Simulation summary

clean Si(001)-2×1, band of the antisymmetric Si-C stretch of C bonded to four Si (mixed with the motion of the slab's own bonds; twist of SiH2 bonded to C and Si; one mode per cell) at the reacting site after the step Si2H6(g) → Si2H5* + H* (at the two atoms of one dimer (bare Si and bare C)), 2.4 nm² cell | rev-vdW-DF2 (remark: the product may have lower forms; less sure, as it couples to atoms that were held) | harmonic frequency: 614 cm-1
amorphous SiO2 with 4.1 OH per nm², loss peak (mostly the O-H stretch of OH bonded to Si; the lower in wavenumber of 2 such) in the infrared difference spectrum (after less before, reacting groups only, field normal to the surface, 20 cm-1 line width) of the step O-H* + SiH2I2 → O-SiH2I* + HI, 1.5 nm² cell | r2SCAN+rVV10 (remark: such values missed their lab check in r2SCAN+rVV10; one small patch, and a learned potential made the glass; the product may have lower forms) | harmonic frequency: 3832 cm-1